Computed values

The point defect Ga_i^0 in Al5Ga3As8 [Cm, #8] (64-atom supercell, referenced to the pure elements) was studied in DFT (PBEsol) (remark: doubtful), where its ΔEf equals 2.35 eV. The point defect Pd_Zn^0 (site 3 of 3) in Ga3Zn4PdLa2 [P-4m2, #115] (30-atom supercell) was studied in DFT (PBEsol), where its average DOS within approximately ±0.4 eV of the Fermi level equals 0.490 states/eV per atom. Within DFT (PBEsol), the point defect V_Ru^0 in RuSr2LiO6 [Fm-3m, #225] (40-atom supercell) is found to have an average DOS within approximately ±0.4 eV of the Fermi level of 0.631 states/eV per atom. Zr2N2O [I4/mmm, #139] was studied in DFT-LDA (remark: doubtful: it includes the strain energy of another functional's geometry), where its E_f equals -2.60 eV per atom. Within PBEsol+D3, the point defect P_S (next to 3 Ba, 1 Ca and 2 Sr) in CaSrBa2S4 [P2/m, #10] (sublattice concentration 1/16) is found to have a net spin magnetic moment per cell of 1 μ_B and a maximum local spin moment of 0.600 μ_B. Within r2SCAN+SOC, Sn4AuPd2 [C2/m, #12] is found to have an average DOS within approximately ±0.4 eV of the Fermi level of 0.348 states/eV per atom. Within r2SCAN meta-GGA, CsSnSb [P63mc] is found to have a mh* (harmonic average over directions) of 0.256 m₀. Within LAK, Al2Ga2BN5 [Imm2, #44] (remark: doubtful: it includes the strain energy of another functional's geometry) is found to have an E_f of -0.95 eV per atom. Within r2SCAN meta-GGA, the point defect Zn_Nb in CrB-type NbB (sublattice concentration 1/14) is found to have an average DOS within approximately ±0.4 eV of the Fermi level of 0.258 states/eV per atom. The point defect P_S in TlGdS2 [R-3m, #166] (7.14% P doping) was studied in HSE06 hybrid DFT (remark: doubtful), where its net spin magnetic moment per cell equals 48.25 μ_B and its maximum local spin moment equals 6.865 μ_B. The point defect O_i^0 in AuCo2Te4 [I41/amd, #141] (28-atom supercell, referenced to the pure elements) was studied in HSE06 hybrid DFT (remark: doubtful: it includes the strain energy of another functional's geometry), where its ΔEf equals -0.15 eV. Within HSE06 hybrid DFT, the (001) Bi2SO6 surface [C2/c, #15] (slab thickness = 11.7 Å) is found to have a conduction band minimum below the vacuum level of 2.18 eV.